## NaCa₂ScBr₈ (#10)
r2SCAN+rVV10 results
m*_DOS (electrons): 12 m0
effective density of states in the conduction band at 300 K: 1.1e+21 cm⁻³
energy distance from the lowest conduction band to the next: 0.00 eV
m_h*: 3.4 m0
hole DOS effective mass: 3.8 m0
effective density of states in the valence band at 300 K: 1.8e+20 cm⁻³

## RbK₂LaF₆ (#146)
r2SCAN results
m*_DOS (electrons): 0.63 m0
effective density of states in the conduction band at 300 K: 1.2e+19 cm⁻³
energy distance from the lowest conduction band to the next: 0.67 eV
m_h*: 20 m0
hole DOS effective mass: 31 m0
effective density of states in the valence band at 300 K: 4.4e+21 cm⁻³

## FrKTe₅ (#8)
r2SCAN+rVV10 results
m*_DOS (electrons): 1.4 m0
effective density of states in the conduction band at 300 K: 4.3e+19 cm⁻³
energy distance from the lowest conduction band to the next: 0.51 eV
m_h*: 0.40 m0
hole DOS effective mass: 0.45 m0
effective density of states in the valence band at 300 K: 7.6e+18 cm⁻³

## C₂₀H₂₀Cl₂N₂O₄ (#2)
r2SCAN+rVV10 results
m*_DOS (electrons): 17 m0
effective density of states in the conduction band at 300 K: 1.8e+21 cm⁻³
energy distance from the lowest conduction band to the next: 0.53 eV
m_h*: 6.0 m0
hole DOS effective mass: 7.5 m0
effective density of states in the valence band at 300 K: 5.2e+20 cm⁻³

## NaOsO₂F₂ (#14)
r2SCAN results
m*_DOS (electrons): 5.1 m0
effective density of states in the conduction band at 300 K: 2.9e+20 cm⁻³
gap to the next-higher conduction band in the same spin channel: 0.03 eV
m_h*: 2.1 m0
hole DOS effective mass: 7.9 m0
effective density of states in the valence band at 300 K: 5.6e+20 cm⁻³

## Fe₂VS₄ (#8)
r2SCAN results
m*_DOS (electrons): 3.9 m0
effective density of states in the conduction band at 300 K: 1.9e+20 cm⁻³
gap to the next-higher conduction band in the same spin channel: 0.12 eV
m_h*: 2.0 m0
hole DOS effective mass: 2.6 m0
effective density of states in the valence band at 300 K: 1.1e+20 cm⁻³

## betaII-Li₂FeSiO₄
r2SCAN+U results
m*_DOS (electrons): 0.67 m0
effective density of states in the conduction band at 300 K: 1.4e+19 cm⁻³
gap to the next-higher conduction band in the same spin channel: 0.15 eV
m_h*: 31 m0
hole DOS effective mass: 23 m0
effective density of states in the valence band at 300 K: 2.8e+21 cm⁻³

## EuAl₂Se₄ (#66)
r2SCAN+rVV10 results
m*_DOS (electrons): 0.59 m0
effective density of states in the conduction band at 300 K: 1.1e+19 cm⁻³
gap to the next-higher conduction band in the same spin channel: 0.21 eV
energy offset to the CBM of the other spin channel: 0.26 eV
hole DOS effective mass: 33 m0
effective density of states in the valence band at 300 K: 4.8e+21 cm⁻³

## AgCrS₂ (#160)
r2SCAN results
m*_DOS (electrons): 2.5 m0
effective density of states in the conduction band at 300 K: 9.9e+19 cm⁻³
gap to the next-higher conduction band in the same spin channel: 0.45 eV
m_h*: 2.1 m0
hole DOS effective mass: 2.9 m0
effective density of states in the valence band at 300 K: 1.2e+20 cm⁻³

## ScCm(BO3)2 (R-3)
r2SCAN results
m*_DOS (electrons): 22 m0
effective density of states in the conduction band at 300 K: 2.5e+21 cm⁻³
gap to the next-higher conduction band in the same spin channel: 0.02 eV
energy offset to the CBM of the other spin channel: 0.40 eV
m_h*: 1.9 m0
hole DOS effective mass: 2.5 m0

## Rb₂Y₂PaSe₆ (#12)
r2SCAN+rVV10 results
m*_DOS (electrons): 2.7 m0
effective density of states in the conduction band at 300 K: 1.1e+20 cm⁻³
gap to the next-higher conduction band in the same spin channel: 0.00 eV
energy offset to the CBM of the other spin channel: 0.10 eV
hole DOS effective mass: 14 m0
effective density of states in the valence band at 300 K: 1.3e+21 cm⁻³

## C₆H₄N₂S₄ (#14)
r2SCAN+rVV10 results
m*_DOS (electrons): 3.2 m0
effective density of states in the conduction band at 300 K: 1.5e+20 cm⁻³
energy distance from the lowest conduction band to the next: 0.00 eV
m_h*: 4.0 m0
hole DOS effective mass: 7.5 m0
effective density of states in the valence band at 300 K: 5.2e+20 cm⁻³

## CuZnGe2O6 (C2/c)
r2SCAN results
m*_DOS (electrons): 6.8 m0
effective density of states in the conduction band at 300 K: 4.5e+20 cm⁻³
gap to the next-higher conduction band in the same spin channel: 0.74 eV
m_h*: 5.9 m0
hole DOS effective mass: 7.7 m0
effective density of states in the valence band at 300 K: 5.4e+20 cm⁻³

## C₁₃H₉ClN₄OS (#2)
r2SCAN+rVV10 results
m*_DOS (electrons): 6.4 m0
effective density of states in the conduction band at 300 K: 4.1e+20 cm⁻³
energy distance from the lowest conduction band to the next: 0.18 eV
m_h*: 21 m0
hole DOS effective mass: 8.8 m0
effective density of states in the valence band at 300 K: 6.5e+20 cm⁻³

## Na₂AmAtO₆ (#148)
r2SCAN results
m*_DOS (electrons): 3.3 m0
effective density of states in the conduction band at 300 K: 1.5e+20 cm⁻³
gap to the next-higher conduction band in the same spin channel: 0.13 eV
m_h*: 7.7 m0
hole DOS effective mass: 10 m0
effective density of states in the valence band at 300 K: 8.1e+20 cm⁻³

## NaLi₂AcAs₂ (#164)
r2SCAN results
m*_DOS (electrons): 1.4 m0
effective density of states in the conduction band at 300 K: 4.3e+19 cm⁻³
energy distance from the lowest conduction band to the next: 1.56 eV
m_h*: 0.54 m0
hole DOS effective mass: 0.94 m0
effective density of states in the valence band at 300 K: 2.3e+19 cm⁻³

## CdClF (#166)
r2SCAN+rVV10 results
m*_DOS (electrons): 0.40 m0
effective density of states in the conduction band at 300 K: 6.4e+18 cm⁻³
energy distance from the lowest conduction band to the next: 2.13 eV
m_h*: 3.1 m0
hole DOS effective mass: 7.2 m0
effective density of states in the valence band at 300 K: 4.8e+20 cm⁻³

## Rb₃DyV₂O₈ (#164)
r2SCAN results
m*_DOS (electrons): 2.5 m0
effective density of states in the conduction band at 300 K: 1e+20 cm⁻³
energy distance from the lowest conduction band to the next: 0.00 eV
m_h*: 3.8 m0
hole DOS effective mass: 11 m0
effective density of states in the valence band at 300 K: 9.6e+20 cm⁻³

## RbCuF3 (I4/mcm)
r2SCAN results
m*_DOS (electrons): 6.0 m0
effective density of states in the conduction band at 300 K: 3.7e+20 cm⁻³
gap to the next-higher conduction band in the same spin channel: 0.04 eV
m_h*: 5.7 m0
hole DOS effective mass: 12 m0
effective density of states in the valence band at 300 K: 1e+21 cm⁻³

## C₁₀H₁₄O₄ (#5)
r2SCAN+rVV10 results
m*_DOS (electrons): 5.0 m0
effective density of states in the conduction band at 300 K: 2.8e+20 cm⁻³
energy distance from the lowest conduction band to the next: 0.02 eV
m_h*: 7.4 m0
hole DOS effective mass: 11 m0
effective density of states in the valence band at 300 K: 9e+20 cm⁻³

## RbAg₂Cl₃ (#71)
r2SCAN+rVV10 results
m*_DOS (electrons): 0.37 m0
effective density of states in the conduction band at 300 K: 5.7e+18 cm⁻³
energy distance from the lowest conduction band to the next: 2.49 eV
m_h*: 1.2 m0
hole DOS effective mass: 3.8 m0
effective density of states in the valence band at 300 K: 1.9e+20 cm⁻³

## Y₂AgAuSe₄ (#187)
r2SCAN+rVV10 results
m*_DOS (electrons): 1.2 m0
effective density of states in the conduction band at 300 K: 3.2e+19 cm⁻³
energy distance from the lowest conduction band to the next: 0.46 eV
m_h*: 0.59 m0
hole DOS effective mass: 0.91 m0
effective density of states in the valence band at 300 K: 2.2e+19 cm⁻³

## LiLa(CN₂)₂ (#11)
r2SCAN results
m*_DOS (electrons): 4.2 m0
effective density of states in the conduction band at 300 K: 2.2e+20 cm⁻³
energy distance from the lowest conduction band to the next: 0.06 eV
m_h*: 1.3 m0
hole DOS effective mass: 1.3 m0
effective density of states in the valence band at 300 K: 3.8e+19 cm⁻³

## W₃MoTe₄Se₄ (#156)
r2SCAN+rVV10 results
m*_DOS (electrons): 1.5 m0
effective density of states in the conduction band at 300 K: 4.4e+19 cm⁻³
energy distance from the lowest conduction band to the next: 0.00 eV
m_h*: 0.90 m0
hole DOS effective mass: 1.4 m0
effective density of states in the valence band at 300 K: 4.3e+19 cm⁻³